Simulation summary

amorphous Si3N4 with 4.3 NH2 and 4.3 NH per nm², HfCl4 adsorbed on a full inhibitor layer of benzenethiol (bound by PhSH + NH2* → C6H5S* + NH3; 3.4 per nm²), less one molecule per cell,, 1.16 nm² cell
functional: transition-state theory on optB88-vdW//r²SCAN+rVV10
remark: not checked against measurements; one patch of a glass that a learned potential made; the slab has a lower form; with estimated vibrations
Arrhenius E$_{des}$ for intact molecular desorption at 250 °C: 1.36 eV
decadic logarithm of the molecular desorption rate constant in s⁻¹ at 150 °C: 2.3
decadic logarithm of the molecular desorption rate constant in s⁻¹ at 250 °C: 5.5
decadic logarithm of the molecular desorption rate constant in s⁻¹ at 350 °C: 7.6